Crystal; Symmetry; System; Functional; Remark; Calculated band gap [eV]; measured
orthorhombic TiBrClI2; Cmmm; 1 + 1 superlattice; LDA; -; 0.35; -
silicon disulfide (SiS2); -; nanosheet, two layers, parallel, S over S; HSE06+D3; -; 2.24; -
tetragonal Mg2SrP2; I4/mmm; -; r2SCAN; -; 1.03; -
trigonal Sc2LiNaS4; P3m1; 3 + 3 superlattice; HSE06; -; 2.50; -
hexagonal NbTi; P-6m2; 1 + 1 superlattice; HSE06; -; 0.00; -
orthorhombic Pt3Zn3Ta2; Pmc2_1; 2 + 2 superlattice; HISS; -; 0.00; -
hexagonal GaAlHgAgO4; P-6m2; 2 + 2 superlattice; r2SCAN; -; 0.00; -
Ni3Au; C2/m; -; TM; -; 0.00; -
orthorhombic Pd6NbTa; Pmm2; 1 + 1 superlattice; SOGGA; -; 0.00; -
monoclinic barium bismuthate; C2/m; -; HSE06; -; 0.90; -
D022 tantalum trialuminide; I4/mmm; -; r2SCAN; -; 0.00; band gap = 0 eV (metallic, no gap)
trigonal NbTaLi2O4; P-3m1; 2 + 2 superlattice; PBE0-1/3; doubtful: the cell may not be fully relaxed; 3.42; -
trigonal PtNiO4; P-3m1; 1 + 1 superlattice; EV93; -; 0.55; -
monoclinic CuPdTe2Se2; P2/m; 1 + 1 superlattice; TASK; -; 0.00; -
tetragonal Zn2Ru2Y4BC; P4/mmm; 1 + 1 superlattice; HISS; -; 0.00; -
trigonal BiAl2Cs2AsH2; P3m1; 2 + 2 superlattice; HISS; -; 0.83; -
HfNbCS; P-6m2; -; mBEEF; -; 0.00; -
cubic Ta3Te; Pm-3n; -; HSE06; -; 0.00; -
rock-salt magnesium selenide; Fm-3m; -; HSE06; -; 2.65; MgSe (zinc blende, F-43m): band gap = 4.05 eV (300 K)
orthorhombic Ir2YLaAs2; Imm2; 1 + 1 superlattice; PBEsol; -; 0.00; -
Ga; Cmcm; -; PBEsol; -; 0.00; Ga (Cmce): band gap = 0 eV (a metal, no gap)
triclinic Cu2ScLaCa2Se6; P-1; 2 + 2 superlattice; r2SCANh; -; 1.42; -
monoclinic SnCs2GeCl2Br4; Cm; 1 + 1 superlattice; LDA; -; 0.34; -
tetragonal InAuCuZr3; P4/mmm; 1 + 1 superlattice; PBEsol; -; 0.00; -
TaNbS4; P3m1; 2 + 2 superlattice; optB86b-vdW; -; 0.00; -
monoclinic Nb4Se3S3; Pm; 1 + 1 superlattice; GFN1-xTB (tight binding); -; 0.00; -
δ′-NbN; P63/mmc; -; r2SCAN; -; 0.00; NbN (δ, cubic, Fm-3m): band gap = 0 eV (a metal, no gap)
monoclinic GaPdNiBa; P2_1/m; 2 + 2 superlattice; PBEsol; -; 0.00; -
tetragonal CoMnN2; P-4m2; 1 + 1 superlattice; HSE06; -; 0.00; -
HfPdSi; Pnma; -; HSE06; -; 0.00; -
orthorhombic Ag4CaBa; Pmma; 2 + 2 superlattice; r2SCAN; -; 0.00; -
tetragonal TlHfSc2; P4/mmm; -; v2-sregTM; -; 0.00; -